Computed values

| compound | symmetry | method | result |
|---|---|---|---|
| ordered CuCl₀.₂Br₀.₈ | I4/mmm, No. 139 | r2SCAN meta-GGA | directional harmonic mean hole mass ⟨1/mh*⟩⁻¹ 0.834 m0 |
| Li₂Ga₂Se₃Te | P3m1, No. 156 | DFT-LDA | computed VBM–CBM gap 0.0 eV |
| ordered Hf₀.₂₅Zr₀.₇₅S₂ | R3̄m, No. 166 | DFT (PBE) | ρ_calc 4.816 g/cm³; mean nearest-neighbour distance 2.699 Å; lattice parameter a 4.422 Å; length of lattice vector c 43.28 Å; average distance from the S site to its 4 nearest neighbors 2.707 Å |
| magnesium iron silver oxide MgFe₄Ag₃O₈ | C2/m, No. 12 | PBE+U | net magnetization 0.6 μB/atom |